Calculated properties

ordered In0.25Sc0.75N in Pmm2, +1% biaxial strain parallel to (001) by HSE06 -> theoretical Eg^dir 2.452 eV
Ga2AlSb3 in P3m1, -1% biaxial strain in the (10-10) plane by PET-MAD-S 1.6 (machine-learned potential) -> cell volume per atom 29 Å3/atom
TiGa3 in Pm-3m by r²SCAN (remark: doubtful) -> Fermi velocity averaged over the Fermi surface 6.154 10⁵ m/s
Pd5NiGe3 in Amm2, -2.4% biaxial strain parallel to (001) by r²SCAN -> maximum distance from Ni to its first-shell neighbors 2.395 Å, perpendicular strain ε⊥ along the (001) normal 3.235 %
BaHfGe2Cl in Cc, -2.4% uniaxial strain along [100] by r²SCAN -> N(E) within ~0.2 eV of EF 0.387 states/eV per atom, strain energy Es 3.114 meV atom⁻¹, uniaxial tensile stress (negative in compression) -1.379 GPa
ordered Cd0.5Hg0.5Br2 in P-4m2, +1% biaxial strain parallel to (001) by PBE+D3 -> cell volume per atom 34 Å3/atom
SnV3Ge4 in P-43m by MACE-MPA-0 (machine-learned potential) -> lowest optical phonon frequency at Γ (imaginary shown as negative) -63.42 cm-1
MgZnO2 in P-3m1, +1.2% uniaxial strain along [11-20] by PET-MAD-S 1.6 (machine-learned potential) -> strain energy Es 1.102 meV atom⁻¹, uniaxial tensile stress (negative in compression) 3.032 GPa